Calculated properties

The reaction O-[C3H9Si]* + MoCp2H2 → O-MoH(C5H5)2* + [C3H9Si]H (MoCp2H2 = bis(cyclopentadienyl)dihydridomolybdenum) at a full inhibitor layer of (dimethylamino)trimethylsilane (bound by SiMe3(NMe2) + H* → SiC3H9* + C2H7N; 2.8 per nm²), less one molecule per cell, on amorphous SiO2 with 4.1 OH per nm² (1.45 nm² cell, gas at 10 Pa) was studied in transition-state theory on optB88-vdW//r²SCAN+rVV10 (remark: not checked against measurements; from a constrained structure, not a true saddle; one patch of a glass that a learned potential made; the slab has a lower form; with estimated vibrations), where its lg(k/s⁻¹) for the reaction starting from the adsorbed state, 250 °C equals -17.5.
Within transition-state theory on rev-vdW-DF2//r²SCAN+rVV10, the reaction Ru(tmm)(CO)3 → Ru(tmm)(CO)2* + CO (Ru(tmm)(CO)3 = tricarbonyl(trimethylenemethane)ruthenium) at a full inhibitor layer of CF3COOH (bound by CF3COOH + NH2* → C2O2F3* + NH3; 3.4 per nm²) on amorphous Si3N4 with surface densities of 4.3 NH2 and 4.3 NH per nm² (at a gas pressure of 10 Pa, in a 1.16 nm² simulation cell) (remark: not checked against measurements; its edge-sharing tetrahedra may be unusually reactive; one patch of a glass that a learned potential made; the slab has a lower form; with estimated vibrations) is found to have a lg(k/s⁻¹) for the reaction starting from the adsorbed state, 250 °C of -9.4.
The reaction O-H* + HfCp(NMe2)3 → O-Hf(C5H5)(NMe2)2* + HNMe2 (HfCp(NMe2)3 = (cyclopentadienyl)tris(dimethylamido)hafnium) at a full inhibitor layer of trimethoxy(propyl)silane (bound by Si(nPr)(OMe)3 + H* → SiC5H13O2* + CH4O; 2.5 per nm²) on amorphous HfO2 surface with an OH density of 6.7 nm⁻² (at a gas pressure of 10 Pa, in a 1.19 nm² simulation cell) was studied in transition-state theory on ωB97M-V//r²SCAN+rVV10 (remark: not checked against measurements; from a constrained structure, not a true saddle; one patch of a glass that a learned potential made; with estimated vibrations), where its lg(k/s⁻¹) for the reaction starting from the adsorbed state, 250 °C equals -30.2.